crystal  case  method  remark  change in apparent activation energy relative to the clean surface, both measured from the gas phase [eV]
reaction Ti(N(CH3)2)3(Cp)* → Ti(N(CH3)2)2(Cp)* + N(CH3)2* on Si-terminated C54-TiSi2(111) precovered with 3.3 N(CH3)2 per nm²  1.82 nm² surface supercell  optB88-vdW//rev-vdW-DF2  the same calculation in rev-vdW-DF2 missed its lab check on clean surfaces' barriers; it binds differently on the clean surface  1.45
reaction Ni(CH2CHCH2)(Cp)* → Ni(CH2CHCH2)* + (Cp)* on Si-terminated NiSi2(111) precovered with 2.6 N(CH3)2 per nm²  1.15 nm² surface supercell  rev-vdW-DF2  this method missed its lab check on clean surfaces' barriers; the clean surface's value is doubtful; it binds differently on the clean surface  0.55
dissociation of adsorbed MoO2Br2 into MoO2Br* and Br* on Si-terminated MoSi2(112) (tetragonal phase) bearing 4.0 N(CH3)2 per nm²  1.24 nm² surface supercell  rev-vdW-DF2  this method missed its lab check on clean surfaces' barriers; the saddle has no imaginary mode on a rigid slab; the surface itself rearranges  0.66
reaction Rh(EtCp)(cod)* + O* → Rh(cyclo[CH2CH2CHCHCH2CHCHCH])(EtCp)* + OH* on Rh(211) precovered with 7.9 O per nm²  1.78 nm² cell, cod: 1,5-cyclooctadiene  r2SCAN+rVV10//rev-vdW-DF2  the same calculation in rev-vdW-DF2 missed its lab check on clean surfaces' barriers; the layer rearranges into a higher form than its reference, and a lower one may exist; the slab's lower magnetic state isn't used; it binds differently on the clean surface; the clean surface's cell may differ in width  2.17
Ni(iPr-amd)2* -> Ni(CH3CH(CH2)NC(CH3)NCH(CH3)CH3)(iPr-amd)* + H* on NiAl(110) (Al/Ni termination) precovered with 1.8 CH3CH(CH2)CH3 per nm²  1.64 nm² cell, iPr-amd: N,N'-diisopropylacetamidinate  rev-vdW-DF2  this method missed its lab check on clean surfaces' barriers; the clean surface was searched harder than the layer; it binds differently on the clean surface  0.39
surface reaction SiH3CH3(a) → SiH2CH3(a) + H(a) on the Si termination of Mo3Si(110) in the presence of 17.7 preadsorbed Si atoms per nm²  1.35 nm² surface supercell  optB88-vdW//rev-vdW-DF2  the same calculation in rev-vdW-DF2 missed its lab check on clean surfaces' barriers; the search may have missed a lower arrangement of the layer; it binds differently on the clean surface  1.21
the reaction SiH3N(CH3)2* → SiH2N(CH3)2* + H* on Si-terminated PtSi(011) (axes b < a < c) precovered with 17.7 Pt per nm²  1.58 nm² cell  optB88-vdW//rev-vdW-DF2  the same calculation in rev-vdW-DF2 missed its lab check on clean surfaces' barriers; the saddle has no imaginary mode on a rigid slab; it binds differently on the clean surface  -0.31
the reaction WOCl4* → WCl4* + O* on Si-terminated tetragonal WSi2(112) precovered with 4.8 CH3 per nm²  1.24 nm² cell  RPBE//rev-vdW-DF2  the clean surface was searched harder than the layer; it binds differently on the clean surface  1.90
TaI5* dissociation to TaI4* + I* on the (10-12) face of Si-terminated TaSi2 carrying 3.9 N(CH3)2 per nm²  1.53 nm² surface supercell  r2SCAN+rVV10//rev-vdW-DF2  the same calculation in rev-vdW-DF2 missed its lab check on clean surfaces' barriers; the surface itself rearranges; the clean surface was searched harder than the layer; it binds differently on the clean surface; the clean surface's value is doubtful  2.03
the reaction Mo(C6H6)(CO)3* → Mo(cyclo[CCHCHCHCHCH])(CO)3* + H* on Mo(110) precovered with 1.7 C6H6 per nm²  1.75 nm² cell  RPBE//rev-vdW-DF2  the barrier may be too high, as the path starts above the reactants' lowest state; the clean surface's value is doubtful; it binds differently on the clean surface  1.65
reaction AlH(CH3)2* → Al(CH3)2* + H* on Al-terminated γ-TiAl(110) precovered with 8.8 Cl per nm²  1.37 nm² surface supercell  optB88-vdW//rev-vdW-DF2  the same calculation in rev-vdW-DF2 missed its lab check on clean surfaces' barriers; the layer has a lower arrangement that the search missed; the surface itself rearranges; counts from the reactant's rearranged layer; the top may be too high, as its layer is in a higher form than the reactant's; the search may have missed a lower arrangement of the layer; may include a further rebuilding of the surface; the layer is metastable; it binds differently on the clean surface  0.50
AlH(CH3)2_ads → AlH(CH3)_ads + CH3_ads on CuAl2(001) (θ phase, Al termination, 9.6 preadsorbed Cl/nm²)  1.46 nm² surface supercell  r2SCAN+rVV10//rev-vdW-DF2  the same calculation in rev-vdW-DF2 missed its lab check on clean surfaces' barriers; the layer has a lower arrangement that the search missed; the barrier may be too high, as the path starts above the reactants' lowest state; the surface itself rearranges; the layer rearranges into a higher form than its reference, and a lower one may exist; may include a further rebuilding of the surface; it binds differently on the clean surface  1.53
the reaction Ir(acac)(CO)2* → Ir(CH3C(O)CC(CH3)O)(CO)2* + H* on Ir(111) precovered with 11.2 Al per nm²  1.61 nm² cell, acac: acetylacetonate  RPBE//rev-vdW-DF2  the barrier may be far too high, as the path may not begin at the reactant's lowest pose; the surface itself rearranges; the search may have missed a lower arrangement of the layer; the barrier may be too low, as DFT didn't follow the whole path; it binds differently on the clean surface  -0.73
the reaction Si2Cl6* → 2 SiCl3* on Si-terminated NbSi2(10-12) precovered with 3.9 Si per nm²  1.53 nm² cell  rev-vdW-DF2  this method missed its lab check on clean surfaces' barriers; the search may have missed a lower arrangement of the layer; the clean surface's value is doubtful; DFT didn't follow the whole path; it binds differently on the clean surface  0.00
reaction Ni(Me-amd)2* → Ni(CH3NC(CH3)NCH2)(Me-amd)* + H* on Ni/Si-terminated NiSi(111) precovered with 2.6 Si per nm²  1.54 nm² cell, Me-amd: N,N'-dimethylacetamidinate  r2SCAN+rVV10//rev-vdW-DF2  the same calculation in rev-vdW-DF2 missed its lab check on clean surfaces' barriers; the saddle has no imaginary mode on a rigid slab; DFT didn't follow the whole path; it binds differently on the clean surface  2.40
reaction Ru(Me-amd)2(CO)2* → Ru(Me-amd)2(CO)* + CO* on Ru(10-15) precovered with 1.8 Me-amd per nm²  1.69 nm² cell, Me-amd: N,N'-dimethylacetamidinate  r2SCAN+rVV10//rev-vdW-DF2  the same calculation in rev-vdW-DF2 missed its lab check on clean surfaces' barriers; it binds differently on the clean surface  1.69